{"formula": "tetragonal HfO4Si", "sg": "I4_1/amd", "case": "P–B defect pair (P(Si)–B(Si)), charge -1, spin 1/2, about C1 symmetry, nucleus: B with 4 O at 1.50 to 1.51 Å, part of the defect, 3.79 Å from the atom with the most spin", "xc": "HSE", "remark": "this charge is never the stable one", "¹¹B quadrupolar coupling constant CQ [MHz]": -0.24, "quadrupole asymmetry parameter": 0.60, "∫(ρ↑ − ρ↓) dV over the atom's Voronoi cell [electrons]": 0.000}
{"formula": "c-BN", "case": "vanadium on the B site, charge +1, spin 1/2, about D2d symmetry, nucleus: B with 4 N at 1.54 to 1.57 Å, 2.62 Å from the atom with the most spin, mean of 4 alike", "xc": "r2SCAN on HSE06 geometries", "¹¹B quadrupolar coupling constant CQ [MHz]": 0.60, "∫(ρ↑ − ρ↓) dV over the atom's Voronoi cell [electrons]": 0.000}